We ran PBE+D3(BJ) on a sheet of Sb4Se3Te3 (both in-plane lattice constants changed by +3%) (remark: doubtful) and found that its electron affinity is 4.6 eV.

We ran HSE06 on a sheet of TiO2 and found that its electron affinity is 5.1 eV.

We ran HSE06@PBE on a sheet of WSeTe (both in-plane lattice constants changed by +0.8%) (remark: doubtful) and found that its electron affinity is 3.7 eV.

When a sheet of SnPS3 is calculated with optB86b-vdW, the electron affinity is 4.3 eV.

We ran r²SCAN on a sheet of HfSe2 and found that its electron affinity is 4.9 eV.

We ran PBE on a sheet of ScBiSb2Se2Te4 (+1.5% uniaxial strain along the shortest lattice vector) (remark: doubtful) and found that its electron affinity is 4.7 eV.

We ran LDA on a sheet of NbWReS6 and found that its electron affinity is 4.7 eV.

When a sheet of SnSiSSe3 (in the SnGeSSe3 lattice) is calculated with r²SCAN (remark: doubtful), the electron affinity is 5.7 eV.